At the ωB97M-V/C-PCM//B3LYP-D4 level, the aqueous cleavage of the Ge-O bond of Ge(OH)F2-OGe(OH)3 (a cluster model of GeO2) by OH⁻ (3 further explicit waters, etchant at 1 mol/L, associative path) (remark: this method missed its lab check) shows a Gibbs free energy of the fifth transition state (2 H transfers) relative to the separated reactants at 25 °C of -63.3 kJ mol⁻¹, a Gibbs free energy of the fifth intermediate (adduct) relative to the separated reactants at 25 °C of -83.1 kJ mol⁻¹, a Gibbs free energy of TS6 (Ge-O bond cleavage) relative to the separated reactants at 25 °C of -82.9 kJ mol⁻¹ and a relative Gibbs energy of the post-reaction complex (25 °C, separated reactants as zero) of -108.2 kJ mol⁻¹.